Simulation summary

crystal	method	remark	work of separation [J/m²]
Σ65 (810)[001] symmetric tilt grain boundary in fcc Rh	PBEsol	not checked against measurements	4.23